Simulation summary

HfTi12Sn3 in Pmmm / r2SCAN / mean Hf Bader volume 24.8 Å3 / mean Ti Bader volume 15.1 Å3 / mean Sn Bader volume 29.0 Å3
GdI2Cl in C2/m / r2SCAN+rVV10 / mean Gd Bader volume 17.5 Å3 / mean I Bader volume 51.5 Å3 / mean Cl Bader volume 35.0 Å3
titanium disulphide in R-3m / r2SCAN+rVV10 / mean Ti Bader volume 8.6 Å3 / mean S Bader volume 25.6 Å3
(NH4)2ReBr6 in Fm-3m / r2SCAN+rVV10 / mean N Bader volume 15.4 Å3 / mean H Bader volume 3.1 Å3 / mean Re Bader volume 14.8 Å3 / mean Br Bader volume 34.2 Å3
Ra2CdRuO6 in Fm-3m / r2SCAN / mean Ra Bader volume 24.8 Å3 / mean Cd Bader volume 13.2 Å3 / mean Ru Bader volume 9.2 Å3 / mean O Bader volume 12.7 Å3
Y2RuGa6 in P-3m1 / r2SCAN / mean Y Bader volume 15.8 Å3 / mean Ru Bader volume 21.0 Å3 / mean Ga Bader volume 18.5 Å3
Sc4AuGeC2 in P-6m2 / r2SCAN / mean Sc Bader volume 10.4 Å3 / mean Au Bader volume 27.9 Å3 / mean Ge Bader volume 28.6 Å3 / mean C Bader volume 17.7 Å3
silver hexafluorotantalate in P42/mcm / r2SCAN / mean Ag Bader volume 20.2 Å3 / mean Ta Bader volume 8.6 Å3 / mean F Bader volume 14.8 Å3